| Compound | Case | Functional | Remark | Largest kinetic energy acquired by a recoiling F atom of the target [eV] |
|---|---|---|---|---|
| fluorinated (-111) surface of monoclinic HfO2 with 18.3 fluorine atoms per square nanometer | one impact of a neutral 50 eV Xe atom, along the normal, straight-in line passing 1.14 Å from F (z = +1.0 Å) and 1.30 Å from Hf (z = −0.5 Å), z from the top, slab at 0 K | r²SCAN molecular dynamics | one trajectory, not a mean | 5.09 |